1. alpha-cristobalite SiO₂ (101) surface carrying 4.9 × 10¹⁴ single silanols/cm², band of the antisymmetric Si-C stretch of CH3 bonded to Si (mixed with the motion of the slab's own bonds; rock of CH3 bonded to Si; 2 modes per cell) at the reacting site before the step O-SiMe3* + HfCl4 → O-HfCl3* + SiMe3Cl (earlier: SiMe3(NMe2) binds at O-H and loses NMe2 as HNMe2), A_cell = 1.6 nm²: rev-vdW-DF2 average length of the bonds undergoing the stretching vibration 1.870 Å